Task: estimate the r2SCAN on HSE06 geometries result for the (H_i–N_C) defect complex in diamond (C) (charge +1, spin 1/2, about C3v symmetry, nucleus: C with 4 C at 1.53 to 1.56 Å, 2.53 Å from the atom with the most spin, mean of 6 alike) (remark: in a test radical the isotropic part was over 25% off the all-electron value).
Answer: isotropic ¹³C hyperfine coupling constant 7.18 MHz and dipolar part of the ¹³C hyperfine interaction, (A∥ − A_iso)/2 1.02 MHz

Task: estimate the CCSD(T)//ωB97X-D3(BJ) result for the dissociation of CH2(SiH3)2 into SiH3CHSiH3 and H in the gas phase (parent molecule: 1,3-disilapropane) (remark: not checked against measurements).
Answer: bond dissociation energy (BDE) at 0 K 4.20 eV

Task: estimate the r2SCAN-D4//ωB97X-D3(BJ) result for the ion-pair process e⁻ + PH2(CF3) → [PH2]⁻ + [CF3]⁺ + e⁻ (gas phase) (remark: not checked against measurements).
Answer: thermodynamic threshold energy at 0 K 10.81 eV

Task: estimate the r2SCAN on HSE06 geometries result for the (V_O–C_O) defect complex in ZrHfO4 (space group Pc, monoclinic) (polar orthorhombic phase, Hf and Zr in alternate (001) planes, charge +3, spin 1/2, on the O site with 1 Hf and 2 Zr at a mean 2.11 Å and the O site with 2 Hf and 1 Zr at a mean 2.11 Å, about C1 symmetry, nucleus: Zr with 7 O at 2.09 to 2.29 Å, 3.18 Å from the atom with the most spin).
Answer: ⁹¹Zr quadrupole coupling constant C_Q 22.3 MHz and site spin magnetisation (Voronoi-cell integration) 0.011 electrons